1. Ca$_2$Pt$_3$InGa$_4$ in P$\bar{4}$m2, neutral Ga vacancy (VGa) (site 3 of 3), pure-element reservoirs, 30-atom supercell: r2SCAN defect formation energy 0.69 eV
2. CsNaHgTe$_2$ in C2/m, neutral Hg vacancy (VHg), pure-element reservoirs, 30-atom supercell: HSE06 (remark: doubtful: it includes the strain energy of another functional's geometry) defect formation energy 2.11 eV
3. HfPt4Se9Te in P3m1, neutral Se vacancy (site 6 of 9), 45-atom cell, from the pure elements: r²SCAN+D3(BJ)-ATM (remark: doubtful: it includes the strain energy of another functional's geometry) defect formation energy 2.07 eV
4. Cs2AgCl3 in Pnma, neutral Cl vacancy (site 1 of 3), 48-atom cell, from the pure elements: PBEsol defect formation energy 3.64 eV
5. Cs2Au2SnS4 in Fddd, neutral H interstitial, 36-atom cell, from the pure elements: PBEsol (remark: doubtful: it relaxed to a cell whose proportions differ from the given one's by over 8%) defect formation energy 0.86 eV
6. SnGe$_5$Si$_2$ in Amm2, neutral Ge vacancy (VGe) (site 3 of 4), pure-element reservoirs, 32-atom supercell: SCAN+rVV10 (remark: doubtful: it includes the strain energy of another functional's geometry) defect formation energy 1.61 eV
7. Cd$_3$HgSe$_4$ in Pm, neutral Hg vacancy (VHg), pure-element reservoirs, 32-atom supercell: r²SCAN+D4 (remark: doubtful: it includes the strain energy of another functional's geometry) defect formation energy 2.76 eV
8. Ba$_2$SrCa in P4mm, neutral Ba-on-Ca antisite defect (BaCa), pure-element reservoirs, 32-atom supercell: r2SCAN defect formation energy 0.05 eV
9. Cd$_2$HgZnS$_4$ in I$\bar{4}$, neutral interstitial S (S$_{\mathrm{i}}$), pure-element reservoirs, 32-atom supercell: HSE06 (remark: doubtful: it includes the strain energy of another functional's geometry) defect formation energy 1.76 eV
10. Ni$_2$Ge in P$\bar{6}$2m, neutral Ni vacancy (VNi) (12-fold site), supercell of 27 atoms, under germanium-rich conditions: PET-MAD-S 1.6 (machine-learned potential) defect formation energy 0.17 eV
11. In$_3$N$_2$P in P1, neutral interstitial In (In$_{\mathrm{i}}$), pure-element reservoirs, 24-atom supercell: HSE06 defect formation energy 4.07 eV
12. PdNiCuIn2 in P3m1, neutral In-on-Pd antisite, 30-atom cell, from the pure elements: PBEsol defect formation energy 0.42 eV
13. VWIr2 in P4/mmm, neutral W vacancy, 32-atom cell, from the pure elements: PBEsol defect formation energy 2.89 eV
14. Pt$_2$Al$_3$ in P$\bar{3}$m1, neutral Pt vacancy (VPt), supercell of 45 atoms, under platinum-rich conditions: HSE06 (remark: doubtful: it includes the strain energy of another functional's geometry) defect formation energy 3.43 eV
15. PtAu3 in Pmm2, neutral C interstitial, 32-atom cell, Pt-rich: SevenNet-l3i5 (machine-learned potential) defect formation energy 2.42 eV
16. HfZr$_3$CN$_3$ in P4mm, neutral Zr-on-Hf antisite defect (ZrHf), pure-element reservoirs, 32-atom supercell: r²SCAN+SOC (remark: doubtful: it includes the strain energy of another functional's geometry) defect formation energy -0.11 eV
17. Y$_6$RhTe$_2$ in P31m, neutral interstitial Te (Te$_{\mathrm{i}}$), pure-element reservoirs, 27-atom supercell: PET-MAD-S 1.6 (machine-learned potential) defect formation energy -0.46 eV
18. La6NiSn2 in P31m, neutral Sn vacancy, 27-atom cell, from the pure elements: r²SCAN+SOC (remark: doubtful: the cells may differ in a second way, such as a distortion that only some of them made, so their differences needn't come from the stated change) defect formation energy 2.98 eV
19. MgScAu$_2$Si$_2$ in P$\bar{6}$m2, neutral Au-on-Sc antisite defect (AuSc), pure-element reservoirs, 24-atom supercell: r2SCAN defect formation energy 3.32 eV
20. HfZr2TiO8 in C2/m, neutral Ti-on-Zr antisite, 36-atom cell, from the pure elements: PBEsol defect formation energy 1.04 eV
21. Ca$_2$AgO$_6$I in R3, neutral Li interstitial (Li$_{\mathrm{i}}$), pure-element reservoirs, 30-atom supercell: PBEsol defect formation energy -1.66 eV
22. La$_2$Ni$_4$GaSi$_3$ in P$\bar{4}$m2, neutral La-on-Ni antisite defect (LaNi) (site 3 of 3), pure-element reservoirs, 30-atom supercell: r2SCAN defect formation energy 2.71 eV
23. AgGaBr$_2$I$_2$ in P1, neutral Ga-on-Br antisite defect (GaBr) (site 1 of 2), pure-element reservoirs, 30-atom supercell: r2SCAN defect formation energy 2.68 eV
24. TiNi$_2$Te$_3$ in P2$_1$/m, neutral Te vacancy (VTe) (next to 3 Ni and 1 Ti), pure-element reservoirs, 24-atom supercell: r²SCAN+rVV10 defect formation energy 2.97 eV
25. YNb$_2$Pd$_9$ in P4/mmm, neutral Nb vacancy (VNb), pure-element reservoirs, 24-atom supercell: PBEsol defect formation energy 1.28 eV
26. TiTaV$_2$O$_6$ in R3, neutral Ta-on-vanadium antisite defect (Ta$_{\mathrm{V}}$) (site 1 of 2), pure-element reservoirs, 40-atom supercell: r²SCAN+D3(BJ)-ATM (remark: doubtful) defect formation energy 1.47 eV
27. MgCdZn$_2$O$_4$ in P2/m, neutral O vacancy (VO) (next to 1 Cd, 2 Mg and 3 Zn), pure-element reservoirs, 32-atom supercell: r²SCAN+D4 defect formation energy 4.62 eV
28. CaMg$_{11}$Pd in P$\bar{1}$, neutral Pd-on-Mg antisite defect (PdMg) (next to 2 Ca, 9 Mg and 1 Pd), pure-element reservoirs, 26-atom supercell: r2SCAN defect formation energy -1.26 eV
29. Mo$_4$SSe$_4$Te$_3$ in Cm, neutral S-on-Mo antisite defect (SMo) (next to 2 Se and 4 Te), pure-element reservoirs, 24-atom supercell: MACE-MPA-0 (machine-learned potential) (remark: doubtful: it includes the strain energy of another functional's geometry) defect formation energy 3.12 eV
30. Mn$_2$ZnC in P6$_3$/mmc, neutral Mn vacancy (VMn), pure-element reservoirs, 32-atom supercell: r2SCAN defect formation energy 2.48 eV
31. ScTiO in P4/nmm, neutral interstitial O (O$_{\mathrm{i}}$), pure-element reservoirs, 24-atom supercell: r2SCAN defect formation energy -5.80 eV
32. MgLaSn in P6$_3$/mmc, neutral La vacancy (VLa) (site 1 of 2), pure-element reservoirs, 36-atom supercell: HSE06 (remark: doubtful: it includes the strain energy of another functional's geometry) defect formation energy 3.41 eV